Within PBEsol, InGa5P2As4 (Pm) is found to have an energy of formation of -0.30 eV per atom. trigonal CoZnO2 (P3m1, trigonal) was studied in rigid-ion Morse (force field) (remark: not the ground state), where its elastic constant C44 equals 41.38 GPa.